Computed values

Crystal	Space group	Case	Method	Remark	Result
AuPdZr<sub>2</sub>	No. 123	-	hybrid DFT (HSE06)	doubtful: it includes the strain energy of another functional's geometry	formation energy -0.54 eV/atom
tetragonal perovskite HfSrO<sub>3</sub>	-	(001) in-plane biaxial strain of +1%	optB88-vdW	-	energy relative to the unstrained cell 2.351 meV/atom; mean in-plane stress, positive in tension 2.993 GPa
SnPb<sub>2</sub>SiAs<sub>4</sub>	No. 82	-	hybrid DFT (HSE06)	-	mean electron effective mass 0.35 m_e
SrNiMn2	R3m	-	DFT (r2SCAN)	not the ground state	net magnetic moment 2.17 μB/atom
PdWHf<sub>2</sub>	No. 123	uniaxially strained by +4.5% along [110]	DFT (PBEsol)	-	density of states within about 0.2 eV of the Fermi level 0.729 states/eV per atom; mean Fermi velocity 3.929 10⁵ m/s; energy relative to the unstrained cell 21.64 meV/atom; uniaxial stress, positive in tension 8.150 GPa
AlGa<sub>2</sub>In<sub>3</sub>As<sub>6</sub>	No. 21	-	WC	doubtful: the gap is so narrow that the bands may be crossed or inverted	calculated smallest direct gap 0.130 eV
Fe<sub>3</sub>MoSi<sub>2</sub>	No. 123	-	hybrid DFT (HSE06)	-	bulk modulus 298 GPa
Ba6NaCd2In3	Immm	+2% biaxial strain in the (010) plane	DFT (r2SCAN)	-	volume 40.2 Å³/atom